compound  symmetry  case  functional  remark  true interstitial energy above the ground-state configuration on a host lattice site [eV]
hexagonal Ta5N6  P6_3/mcm  Bi_{i} diffusion  PBEsol on r2SCAN geometries  not checked against measurements  0.25